compound  space group  theory  result
Lu₄Sr₃O₉  C2/m  r2SCANh  ΔH_f -3.52 eV atom⁻¹
Ge₂O₄HCl  P1  DFT-HSE06  calculated electronic band gap 5.74 eV